rev-vdW-DF2 predicts that the transition-state structure for H diffusing into the Mo(111) slab (9.7 hydrogen adatoms per square nanometer (5 per cell), all left on the surface but the most weakly bound, which is between its best surface site and its best buried site no deeper than 2.15 Å) has a magnitude of the largest host-atom displacement from all H in the simulation cell of 0.30 Å and an energy needed to deform the host lattice to accommodate all H atoms in the cell of 0.73 eV.